First-principles data

Crystal, Symmetry, Case, Method, Remark, Result, measured
NbSiC2, P63mc, -, PBEsol, -, mean atomic volume 12 A^3/atom, -
ordered Ta0.5Nb0.5C, -, "(110) surface slab, approx. thickness: 11 Å, orientation: {100} (parent cubic basis)", revPBE, -, work function Φ 3.4 eV, -
hcp Cu(0001) surface, P63/mmc, film thickness 22.7 Å, MS2, doubtful: it includes the strain energy of another functional's geometry, E_surf 1.7 J/m², Cu (Fm-3m): mean surface energy 1.67 J/m² (near melting point)
hexagonal ordered MnSb0.5As0.5, P-6m2, -, PBEsol, -, magnetic moment 1.5 Bohr magnetons per atom, -